ordered In0.75Al0.25P0.5As0.5 [R3m], +0.75% uniaxial strain parallel to [1-100] by GGA-PBE → E_strain 0.373 meV/atom, stress along the uniaxial loading direction (positive for tension) 0.623 GPa
Si4CGe3 [Amm2], -3% uniaxial strain parallel to [100] by GGA-PBEsol → V/N 18.0 Å³ per atom
Ti2GeO6 [C222], +1.2% uniaxial strain along [100] by CHGNet 0.3.0 (machine-learned potential) → V/N 19.3 Å³ per atom
LiMnSiO4 [P212121] by PBE+U → formation energy from the elements -2.65 eV atom⁻¹